First-principles data

| Formula | Space group | Case | Method | Remark | Lowest Γ-point phonon frequency excluding acoustic modes (imaginary reported as negative) [1/cm] |
|---|---|---|---|---|---|
| Cu3O2Se | P-6m2 | - | SevenNet-l3i5 (machine-learned potential) | - | -76.23 |
| MgCaPCl | R3m, no. 160 | - | MACE-MPA-0+D3(BJ) (machine-learned potential) | - | 108.9 |
| La3Si2N3O4 | I-4m2, no. 119 | - | SevenNet-0 (machine-learned potential) | - | 90.96 |
| NbZrSc4Ba2O12 | Pm, no. 6 | - | MACE-MPA-0 (machine-learned potential) | - | 70.45 |
| Fe2CaTe4 | Imma, no. 74 | - | MACE-MPA-0 (machine-learned potential) | doubtful: it relaxed to a cell whose proportions differ from the given one's by over 8% | 37.47 |
| hcp Y | - | uniaxial strain ∥ [11-20]: -0.75% | DFT (LDA) | - | 84.99 |
| AlNiCo | P3m1, no. 156 | - | PET-OMat-S (machine-learned potential) | - | 127.3 |
| Al4PAs3 | Amm2 | - | DFT (LDA) | - | 74.27 |
| Al2NP | R3m, no. 160 | under biaxial strain of +3% in the (0001) plane | MACE-MPA-0 (machine-learned potential) | - | 158.9 |
| Ti4C3N | Pm-3m, no. 221 | uniaxial strain ∥ [001]: +3% | PET-MAD-S 1.6 (machine-learned potential) | - | 220.9 |
| BaAg2ZrTe4 | Cmm2 | - | DFT-PBE | - | 21.54 |
| ZrTa5N6 | C2/m | - | MACE-MPA-0 (machine-learned potential) | - | -81.42 |